DFT results

* NiCu2Zn in I-4m2: DFT-r2SCAN quadrupole coupling size (Zn) 3.29 MHz, highest NQR line (Zn) 0.988 MHz
* Mn1 O6 Po1 Sr1 in P312, No. 149: DFT-r2SCAN quadrupole coupling size (O) 6.04 MHz, highest NQR line (O) 1.62 MHz
* KSi2O3N in P6322: DFT-r2SCAN quadrupole coupling size (N) 1.71 MHz, highest NQR line (N) 1.28 MHz
* Au1 Ca4 Pd1 in P4/mmm, No. 123: DFT-r2SCAN quadrupole coupling size (Pd) 5.75 MHz, highest NQR line (Pd) 1.73 MHz
* Ca5Cr3O12Cl in P63: r²SCAN+U quadrupole coupling size (Cl) 8.98 MHz, highest NQR line (Cl) 4.49 MHz
* Ag1 Br4 Cs1 Cu2 in I222, No. 23: r²SCAN+rVV10 quadrupole coupling size (Br) 124 MHz, highest NQR line (Br) 70.7 MHz
* Y3Ni2Ge2 in Immm: DFT-r2SCAN quadrupole coupling size (Ge) 16.7 MHz, highest NQR line (Ge) 2.69 MHz
* Ba1 Lu2 O10 Si3 in P21/m, No. 11: DFT-r2SCAN quadrupole coupling size (Lu) 1079 MHz, highest NQR line (Lu) 217 MHz
* Ba1 Cu1 P1 in I41md, No. 109: DFT-r2SCAN quadrupole coupling size (Cu) 65.7 MHz, highest NQR line (Cu) 32.9 MHz, field gradient Vzz (P) -5.81 ×10²¹ V/m², field gradient's asymmetry (P) 0.23
* GaCrMoO6 in P42nm: r²SCAN+U quadrupole coupling size (Cr) 1.31 MHz, highest NQR line (Cr) 0.658 MHz, field gradient Vzz (Mo) -3.33 ×10²¹ V/m², field gradient's asymmetry (Mo) 0.93, quadrupole coupling size (Mo) 1.77 MHz, highest NQR line (Mo) 0.473 MHz
* As1 Na1 Te2 Zr2 in R-3m, No. 166: r²SCAN+rVV10 quadrupole coupling size (Zr) 6.71 MHz, highest NQR line (Zr) 2.01 MHz, field gradient Vzz (As) 0.39 ×10²¹ V/m², field gradient's asymmetry (As) 0.00, quadrupole coupling size (As) 2.94 MHz, highest NQR line (As) 1.47 MHz
* Al1 C1 Co2 La1 in Cmcm, No. 63: DFT-r2SCAN quadrupole coupling size (Co) 30.9 MHz, highest NQR line (Co) 6.16 MHz, field gradient Vzz (Al) 2.51 ×10²¹ V/m², field gradient's asymmetry (Al) 0.46, quadrupole coupling size (Al) 8.91 MHz, highest NQR line (Al) 2.58 MHz
* Cr4 Sc1 Zr1 in I-4m2, No. 119: DFT-r2SCAN quadrupole coupling size (Zr) 20.1 MHz, highest NQR line (Zr) 6.02 MHz, field gradient Vzz (Cr) 2.59 ×10²¹ V/m², field gradient's asymmetry (Cr) 0.67, quadrupole coupling size (Cr) 9.41 MHz, highest NQR line (Cr) 5.05 MHz
* Gd3 In2 Mg3 Tl1 in P-62m, No. 189: DFT-r2SCAN quadrupole coupling size (Mg) 1.78 MHz, highest NQR line (Mg) 0.480 MHz, field gradient Vzz (Tl) -7.01 ×10²¹ V/m², field gradient's asymmetry (Tl) 0.18, field gradient Vzz (In) -8.61 ×10²¹ V/m², field gradient's asymmetry (In) 0.02
* Ca6 La1 Sr1 in C2/m, No. 12: DFT-r2SCAN quadrupole coupling size (La) 14.0 MHz, highest NQR line (La) 2.83 MHz
* Mg1 Sb1 in Pnma, No. 62: r²SCAN+rVV10 quadrupole coupling size (Sb) 514 MHz, highest NQR line (Sb) 152 MHz
* Al1 Pd1 Rh1 Zn1 in P4mm, No. 99: DFT-r2SCAN quadrupole coupling size (Al) 1.09 MHz, highest NQR line (Al) 0.327 MHz
* Cs1 Ni1 Pu1 S3 in Cmcm, No. 63: r²SCAN+rVV10 quadrupole coupling size (Ni) 43.1 MHz, highest NQR line (Ni) 21.9 MHz
* Ge1 Ir1 Mn3 in P213, No. 198: DFT-r2SCAN quadrupole coupling size (Ge) 17.7 MHz, highest NQR line (Ge) 2.92 MHz
* Mg3RuAg2In3 in P-62m: DFT-r2SCAN quadrupole coupling size (Ru) 33.9 MHz, highest NQR line (Ru) 10.2 MHz, field gradient Vzz (Ag) 5.12 ×10²¹ V/m², field gradient's asymmetry (Ag) 0.00, field gradient Vzz (In) -9.98 ×10²¹ V/m², field gradient's asymmetry (In) 0.31
* C13H16N4OS in P-1: r²SCAN+rVV10 quadrupole coupling size (S) 37.7 MHz, highest NQR line (S) 19.3 MHz
* Al2 S2 Se2 Sr1 in Cccm, No. 66: r²SCAN+rVV10 quadrupole coupling size (S) 7.97 MHz, highest NQR line (S) 4.29 MHz
* Ag1 O4 Ra2 Sc1 in P4/mmm, No. 123: DFT-r2SCAN quadrupole coupling size (Sc) 27.5 MHz, highest NQR line (Sc) 5.89 MHz
* O6 S1 Sb2 in P21212, No. 18: r²SCAN+rVV10 quadrupole coupling size (S) 2.04 MHz, highest NQR line (S) 1.10 MHz